Computed values

formula; space group; system; method; remark; result
diiron phosphide (Fe2P); P-62m, No. 189; -; r²SCAN; -; "shear modulus 117 GPa; Young's modulus 300 GPa"
Y3Fe4B4H2; I4/mmm, No. 139; -; r²SCAN; -; bulk modulus 131 GPa
LaYIrO5; P2_1, No. 4; -; r²SCAN; the magnetic order is undecided; net moment 0.12 μB/atom
Co2Rh; Pnma, No. 62; (102) facet; PBEsol; -; surface energy 2.54 J/m2
BiInNbTe5; P1, No. 1; -; r2SCAN+rVV10; the magnetic order is undecided; "largest atomic moment 0.13 μB; magnetisation 0.00 T; size of the spin polarisation at Fermi level 6 %; lead of parallel spins over the best other order 2 meV per magnetic atom"
CuSn2O3; P2_1/c, No. 14; -; r2SCAN+rVV10; -; volume 13.7 Å³/atom
MnCrOF2; P21; -; r2SCAN+U; -; net moment 0.00 μB/atom
Sc4C2OCl2; P6_3mc, No. 186; -; r²SCAN; -; "density 3.30 g/cm³; cohesive energy 5.95 eV/atom; states at Fermi level 0.222 per eV per atom"
hexagonal FeInO3; -; -; r²SCAN; -; "gain of a spin spiral over the lowest collinear order 7.9 meV per magnetic atom; twist of the spin spiral 720 ° per nm; period of the spin spiral 5 Å; angle from collinear of the spiral's nearest spins that turn 60 °"
CaBi(PO4)Cl2; P-1, No. 2; -; r²SCAN; -; "shear modulus 15 GPa; Young's modulus 37 GPa"
Co2Ni; Pnma, No. 62; double counting: fixed, kelvin: 600; PBEsol+DMFT at 600 K with a fixed double counting, paramagnetic; -; "paramagnet's gap by DMFT 0.0 eV; mass enhancement by DMFT 2.10; electronic heat capacity coefficient γ by DMFT, per formula unit 54.4 mJ/(mol K²); paramagnet's largest lasting local moment along one axis by DMFT 0.80 μB; largest instantaneous local moment along one axis by DMFT 1.62 μB"
CoAl2; P-1, No. 2; NSP calculation; r²SCAN; -; theoretical band gap 0.00 eV